DFT results

We ran optB86b-vdW on r²SCAN geometries on potassium diffusing by the vacancy mechanism in WC (P-6m2) (on W's site, paired with a vacancy of W) (remark: not checked against measurements; may not be converged with the cell's size) and found that its solute–vacancy binding energy (positive = attractive) is 2.79 eV.